Simulation summary

A free-standing 2D crystal of ordered In$_{0.5}$Ga$_{0.5}$Se [R3m, no. 160] (1 ML) was studied in r2SCAN+SOC (remark: doubtful), where its E$_{vac}$ − E$_{VBM}$ equals 6.03 eV. Within PBE+rVV10L, a free-standing 2D crystal of Hf$_2$ZrS$_6$ [C2/m, no. 12] (2-layer) is found to have an E$_{vac}$ − E$_{VBM}$ of 6.35 eV. A (1 0 0)-oriented surface of ordered Ga$_{0.5}$Al$_{0.5}$As [Pmn2$_1$, no. 31] (10.1 Å thick film) was studied in DFT-LDA, where its E$_{vac}$ − E$_{VBM}$ equals 5.34 eV. The (010) surface of GaAl2P2As [Imm2] (5.9 Å film) was studied in r²SCAN, where its E$_{vac}$ − E$_{VBM}$ equals 5.68 eV. Within GGA-PBEsol, the (100) surface of In2O3 [Pbcn] (16.0 Å film) is found to have an E$_{vac}$ − E$_{VBM}$ of 5.92 eV. As measured, In2O3 (Ia-3) has an ionisation energy of 8.15 eV. A (1 0 0)-oriented surface of tetragonal LaOCl (10.3 Å thick film) was studied in r²SCAN, where its E$_{vac}$ − E$_{VBM}$ equals 5.77 eV. A (1 0 0)-oriented surface of In$_3$PAs$_2$ [C2, no. 5] (12.6 Å thick film) was studied in DFT-LDA, where its E$_{vac}$ − E$_{VBM}$ equals 5.11 eV. Within GGA-PBE, the (110) surface of orthorhombic tridymite (SiO2) [C2221] (8.8 Å film) is found to have an E$_{vac}$ − E$_{VBM}$ of 7.16 eV. When SiO2 (amorphous) is measured, the ionisation energy is 9.4 eV. A sheet of WMoO6 [Pm] (2 layers) was studied in DFT-LDA (remark: doubtful), where its E$_{vac}$ − E$_{VBM}$ equals 9.07 eV. A free-standing 2D crystal of BiSbSe$_2$Te [R3m, no. 160] (2-layer) was studied in optB88-vdW (remark: doubtful), where its E$_{vac}$ − E$_{VBM}$ equals 5.78 eV. The (100) surface of MgPbO2 [P4/nmm] (6.0 Å film) was studied in GGA-PBEsol, where its E$_{vac}$ − E$_{VBM}$ equals 4.69 eV. Within HSE, a sheet of ZnBr2 is found to have an E$_{vac}$ − E$_{VBM}$ of 7.81 eV. Within GGA-PBEsol, the (11-20) surface of B3As2Sb [P3m1] (3.5 Å film) is found to have an E$_{vac}$ − E$_{VBM}$ of 5.21 eV. A (11-20)-oriented surface of Sc$_2$CSe [R3m, no. 160] (11.4 Å thick film) was studied in GGA-PBE, where its E$_{vac}$ − E$_{VBM}$ equals 3.49 eV. Within HSE06@PBE, a (11-20)-oriented surface of wurtzite AlAs (10.0 Å thick film) is found to have an E$_{vac}$ − E$_{VBM}$ of 5.85 eV. Measurements on AlAs (F-43m) find an ionisation energy of 6 eV. A (1 1 1)-oriented surface of vacancy-ordered double perovskite Cs$_2$PbCl$_6$ [Fm-3m, no. 225] (18.8 Å thick film) was studied in RPBE+D3(BJ), where its E$_{vac}$ − E$_{VBM}$ equals 6.92 eV.